First-principles data

## W2OsRh3 intermetallic [P2/c]
r2SCAN results
rms group velocity of electrons at the Fermi energy: 4.37 10⁵ m/s

## Fe7Co8Al intermetallic [Pm-3m]
r2SCAN results
rms group velocity of electrons at the Fermi energy: 7.81 10⁵ m/s
plasma frequency along the a axis: 5.70 eV
plasma frequency along the b axis: 5.70 eV
ħω_p,c: 5.70 eV

## Ta2IrAl3 [Pm]
r2SCAN results
rms group velocity of electrons at the Fermi energy: 1.63 10⁵ m/s
plasma frequency along the a axis: 1.41 eV
plasma frequency along the b axis: 1.62 eV
ħω_p,c: 1.45 eV

## AcNi5 intermetallic [P6/mmm]
r2SCAN results
rms group velocity of electrons at the Fermi energy: 3.42 10⁵ m/s
plasma frequency along the a axis: 3.71 eV
plasma frequency along the b axis: 3.71 eV
ħω_p,c: 4.32 eV

## LaNi2Rh3 intermetallic [P6/mmm]
r2SCAN results
rms group velocity of electrons at the Fermi energy: 3.79 10⁵ m/s
plasma frequency along the a axis: 4.84 eV
plasma frequency along the b axis: 4.84 eV
ħω_p,c: 4.33 eV

## YCu2Al3 intermetallic [P6/mmm]
r2SCAN results
rms group velocity of electrons at the Fermi energy: 7.51 10⁵ m/s

## CoOsAl2 [Fm-3m]
r2SCAN results
rms group velocity of electrons at the Fermi energy: 7.14 10⁵ m/s
plasma frequency along the a axis: 5.33 eV
plasma frequency along the b axis: 5.33 eV
ħω_p,c: 5.33 eV

## TaFeIr2Al2 intermetallic [P-3m1]
r2SCAN results
rms group velocity of electrons at the Fermi energy: 3.45 10⁵ m/s
plasma frequency along the a axis: 3.02 eV
plasma frequency along the b axis: 3.02 eV
ħω_p,c: 2.85 eV